{"formula": "an O dangling bond (backed by two Hf) with added H near the interface of amorphous HfO2 on monolayer WS2", "case": "1.2 Å into the amorphous HfO2 from interface 2", "xc": "r2SCAN+rVV10", "remark": "one site in one model; this method missed its lab check", "O-H bond distance, charge state 0 [Å]": 0.965, "harmonic O-H stretch wavenumber, charge state 0 [1/cm]": 3751, "anharmonic O-H stretch wavenumber, charge state 0 [1/cm]": 3572, "harmonic ω(O-D) at charge state 0 [1/cm]": 2730, "anharmonic O-D stretch wavenumber at charge state 0 [1/cm]": 2635}
{"formula": "In-site Zn with added H close to the a-HfO2/a-In2O3 interface", "case": "3.1 Å into the a-In2O3 from interface 1", "xc": "r2SCAN", "remark": "one site in one model; this method missed its lab check", "O-H bond distance, charge state +2 [Å]": 0.985, "harmonic O-H stretch wavenumber, charge state +2 [1/cm]": 3351, "anharmonic O-H stretch wavenumber, charge state +2 [1/cm]": 3066, "harmonic ω(O-D) at charge state +2 [1/cm]": 2439, "anharmonic O-D stretch wavenumber at charge state +2 [1/cm]": 2290}
{"formula": "an O vacancy with added 2 H near the interface of amorphous HfO2 on amorphous InGaZnO4", "case": "2.0 Å into the amorphous InGaZnO4 from interface 2", "xc": "r2SCAN", "remark": "one site in one model; the passivant doesn't stay bonded at the defect; this method missed its lab check", "O-H bond distance, charge state +4 [Å]": 0.978, "harmonic O-H stretch wavenumber, charge state +4 [1/cm]": 3476, "anharmonic O-H stretch wavenumber, charge state +4 [1/cm]": 3224, "harmonic ω(O-D) at charge state +4 [1/cm]": 2531, "anharmonic O-D stretch wavenumber at charge state +4 [1/cm]": 2398}